Calculated properties

| crystal | case | theory | remark | quadrupole coupling C_Q of ¹⁷O [MHz] | field-gradient asymmetry η |
|---|---|---|---|---|---|
| low-density amorphous InGaZnO4 (5.24 g/cm³) | O atom (bonded to 2 In and 1 Ga at 1.83 to 2.10 Å), quenched, defect-free, sample ID 8 | r2SCAN | such values missed their lab check; a learned potential made the glass | 5.37 | 0.42 |